First-principles data

Task: estimate the r2SCAN+SOC result for the (1 0 0) facet of monoclinic Zr3Nb2N5 [C2/m] (13.8 Å film).
Answer: electronic DOS in a window of about ±0.2 eV centered on the Fermi energy 0.401 states/eV per atom

Task: estimate the LDA result for the (010) surface of CsPdTe [C2/m] (9.1 Å film) (remark: doubtful: it includes the strain energy of another functional's geometry).
Answer: specific surface energy 0.70 J m-2

Task: estimate the r²SCAN result for monoclinic Co5IrCu2Al6 [Pm] (remark: doubtful).
Answer: cell volume per atom 12.8 Å³ per atom

Q: What does HISS give for the (11-20) facet of rhombohedral YCo2Zn [R3m] (8.0 Å film) (remark: doubtful)?
A: The work function φ is 3.74 eV.

Q: What does HSE give for rhombohedral Ba2LuBiO6 [R-3]?
A: The calculated maximum gap around the Fermi energy is 3.320 eV and the calculated E_LUMO − E_HOMO is 3.320 eV.

Task: estimate the r²SCAN result for orthorhombic Ca4Co3NiO4 [Fmmm].
Answer: magnetization M 0.25 μB/atom

Task: estimate the r²SCAN result for As substituting for Si (5-fold site) in Ba2Al4Si3Ge [C222] (1 in 9).
Answer: electronic DOS in a window of about ±0.4 eV centered on the Fermi energy 0.341 states/eV per atom

Task: estimate the r2SCAN+D3(BJ) result for the (1 1 0) facet of monoclinic YHOSe [P21/m] (12.5 Å film).
Answer: electron affinity χ 1.54 eV

Task: estimate the HISS result for monoclinic Zr3Ti2TaN6 [C2/m].
Answer: calculated band gap 0.00 eV

Q: What does GGA-PBEsol give for the (10-11) facet of rhombohedral Mo2O3 [R-3c] (9.7 Å film)?
A: The work function φ is 3.97 eV.

Q: What does r²SCAN give for a neutral Cd-on-Cu antisite in LaCuCdAs2 [P3m1] (45-atom cell)?
A: The average outward relaxation of the first-neighbor shell around the defect is 0.111 angstrom and the maximum displacement of a host atom from its unrelaxed position is 0.131 angstrom.

Q: What does HSE give for tetragonal La14InSn [P4/mmm]?
A: The electronic DOS in a window of about ±0.4 eV centered on the Fermi energy is 1.049 states/eV per atom.

Task: estimate the HSEsol result for the (1 0 0) facet of orthorhombic Sb4Se3Te3 [Immm] (8.5 Å film) (remark: doubtful).
Answer: electronic DOS in a window of about ±0.2 eV centered on the Fermi energy 0.290 states/eV per atom

Task: estimate the HSE03 result for the (0 1 0) facet of R-Nb2O5 (7.6 Å film).
Answer: calculated band gap 3.86 eV
When Nb2O5 (phase not stated) is measured, the band gap is 3.4 eV (n-type).

Q: What does PET-MAD-S 1.6 (machine-learned potential) give for tetragonal Ca4Ga8Sn3Ge [I4/mmm]?
A: The incompressibility is 43 GPa.

Q: What does rVV10 give for orthorhombic SnSSe [Pccm]?
A: The cell volume per atom is 31.1 Å³ per atom.